crystal & case & functional & remark & result \\
\hline
amorphous SiO$_2$ surface model (OH coverage = 4.1 nm⁻²) & band of the skeletal bend at CH bonded to two C and Hf (mixed with the skeletal bend at Hf bonded to five C and three O; bend of CH bonded to two C and Hf; 2 modes per cell) at the reacting site after the step O-H* + (O)2Hf(C5H5)(NMe2)* → (O)3Hf(C5H5)* + HNMe2 (earlier: HfCp(NMe2)3 binds at O-H and loses NMe2 as HNMe2, then the grafted group loses NMe2 as HNMe2 to another O-H), 1.5 nm² cell & DFT (PBEsol) & not checked against measurements; one small patch, and a learned potential made the glass; the product may have lower forms & infrared intensity (per cell, field normal to the surface) 0.3 km/mol \\
amorphous In-Ga-Zn-O (In:Ga:Zn = 1:3:6) & In atom (bonded to 6 O; 3.80 Å from the defect) at an O vacancy (charge 0; the missing O was bonded to 2 Ga and 1 Zn; nearest metals Ga at 1.0 Å, Ga at 2.0 Å, Zn at 2.4 Å, Zn at 3.1 Å and Zn at 3.6 Å) & DFT (r2SCAN) & such values missed their lab check, which had only other elements; a learned potential made the glass & quadrupole coupling C_Q of ¹¹⁵In 221 MHz; field-gradient asymmetry η 0.54 \\